First-principles data

monoclinic Rh2Pd2Pt3 intermetallic [C2/m] | r²SCAN+SOC | magnetic anisotropy constant K 1.14 MJ/m³ | E_MCA 0.37 meV per magnetic atom | μ₀H_K 6.9 T
MnHfV2O6 [P1] | r²SCAN+SOC | magnetic anisotropy constant K 0.0080 MJ/m³ | E_MCA 0.0018 meV per magnetic atom